We ran revPBE on Ta2O5 (Cmmm, No. 65) and found that its lowest zone-center optical phonon frequency (negative if imaginary) is -89.10 cm^-1, its mean electronic dielectric constant ε∞ is 5.343 and its long-wavelength refractive index n∞ averaged over polarisation directions is 2.312. In the lab, Ta2O5 (phase not stated) shows an electronic permittivity of 4.84 (from refractive index squared) and a refractive index of 2.24 (single crystal, at 514.5 nm). We ran PBE on ScInN2 (R-3m, No. 166) (uniaxially strained by -0.75% along [0001]) and found that its E_strained − E_unstrained is 0.679 meV/atom and its uniaxial stress (+ tensile, − compressive) is -2.284 GPa. We ran HSE06 on MgHfO3 (P4mm) and found that its calculated Eg (direct) is 4.011 eV. When NaLiTa2O6 (R32, No. 155) is calculated with PBEsol, the heat of formation is -2.73 eV/atom. We ran r2SCAN on HfTi3O8 (P-42m, No. 111) (keeping the HfZr3O8 lattice) and found that its calculated bandgap energy is 2.25 eV. We ran SevenNet-0 (machine-learned potential) on Th2Cu (I4/mcm) (remark: without LO-TO splitting) and found that its highest Γ-point phonon frequency is 116 cm^-1. We ran PW91 on Ti3Pt3GeSi2 (P-6) (on the lattice of Ti3Co3GeSi2) and found that its density of states within about 0.2 eV of the Fermi energy is 0.554 states/eV per atom. When Bi2Sr2CaCu2O8 (I4/mmm, No. 139) is calculated with LDA (remark: doubtful), the density of states within about 0.4 eV of the Fermi energy is 0.171 states/eV per atom. When GaBNP (P-6m2, No. 187) (-1% isotropic strain within the (0001) plane) is calculated with PBE+D3(BJ), the a is 3.169 angstrom, the c-axis lattice parameter is 6.976 angstrom, the mass density is 3.436 g/cm3, the average nearest-neighbor distance is 1.830 angstrom, the shortest B–neighbor distance in the first coordination shell is 1.830 angstrom and the first-shell B bond distance (max.) is 1.830 angstrom. We ran PBE on Li2CdSiS4 (I-4, No. 82) (-3% strain along [001], no Poisson relaxation) and found that its static relative permittivity is 7.8. When CoFeTiO5 (Cm, No. 8) is calculated with PBEsol, the volume per atom is 10.0 Å3/atom. We ran SevenNet-l3i5 (machine-learned potential) on Hf3Nb3Al6C10 (P-3m1, No. 164) and found that its bulk elastic modulus is 205 GPa. When AuHO (Aem2) is calculated with GW (G0W0@PBEsol), the calculated bandgap energy is 0.94 eV. When GeSi2 (C2/m, No. 12) (uniaxially strained by +2.4% along [100]) is calculated with GFN1-xTB (tight binding), the volume per atom is 23.0 Å3/atom. We ran HSE06 on a nanosheet of ZrNBr and found that its calculated Eg (direct) is 2.889 eV. We ran rev-vdW-DF2 on HfMoSeTe3 (P3m1, No. 156) and found that its heat of formation is -0.57 eV/atom. When HfIn (Pm-3m, No. 221) is calculated with CHGNet 0.3.0 (machine-learned potential), the volume per atom is 21.6 Å3/atom. When InS (P-6m2, No. 187) (keeping the InSe lattice) is calculated with PBE0, the calculated bandgap energy is 1.68 eV. When unstrained InS (orthorhombic, Pnnm) is measured, the band gap is 2.07 eV (4.2 K). When Li2TaNbO6 (R-3, No. 148) (uniaxially strained by +0.8% along [0001]) is calculated with LDA, the E_strained − E_unstrained is 0.397 meV/atom and the uniaxial stress (+ tensile, − compressive) is 1.869 GPa. When PtNiGeSi (P2_1, No. 4) (uniaxially strained by -0.75% along [100]) is calculated with PET-OMat-S (machine-learned potential), the volume per atom is 14.4 Å3/atom. When TiNb3Si2C6 (P3m1) is calculated with PBE, the heat of formation is -0.04 eV/atom. We ran r2SCAN on LaPdFeGe2 (F222) (-0.8% biaxial strain in the (001) plane) and found that its density of states within about 0.4 eV of the Fermi energy is 0.562 states/eV per atom and its maximum local spin moment is 2.785 μB. We ran PBE on Ge3Si5C5Sn3 (R3m, No. 160) (+1.5% isotropic strain within the (0001) plane) and found that its density of states within about 0.4 eV of the Fermi energy is 0.106 states/eV per atom, its E_strained − E_unstrained is 4.683 meV/atom and its mean biaxial stress (tension positive) is 3.030 GPa. We ran PBEsol on HfGeO4 (P2_12_12, No. 18) (remark: without LO-TO splitting) and found that its highest Γ-point phonon frequency is 770 cm^-1.